Computed values

[CCSD(T)//ωB97X-D3(BJ)] F-loss channel forming CH₃CHF⁻ in DEA to gaseous CH₃CHF₂, parent molecule: 1,1-difluoroethane (remark: not checked against measurements): 0 K thermochemical limit for the reaction = 5.08 eV
[ωB97M-V//ωB97X-D3(BJ)] the gas-phase dissociative electron attachment e⁻ + BMe(OEt) → B(OEt) + CH3⁻ (remark: not checked against measurements): 0 K thermochemical limit for the reaction = 2.22 eV
[r²SCAN-D4//ωB97X-D3(BJ)] gas-phase EI fragmentation pathway BH(CO) + e⁻ → [BH]⁺ + CO + 2e⁻ (remark: not checked against measurements): 0 K thermochemical limit for the reaction = 12.20 eV
[CCSD(T)//ωB97X-D3(BJ)] ZnCl₂⁻ formation from gaseous ZnCl₂(NH₃) by electron-induced dipolar dissociation with loss of NH₃⁺ (remark: not checked against measurements): 0 K thermochemical limit for the reaction = 9.98 eV